Compound	System	Theory	Volume [Å³/atom]
cubic AlP	(111) in-plane biaxial strain of +1%	PET-OMat-S (machine-learned potential)	21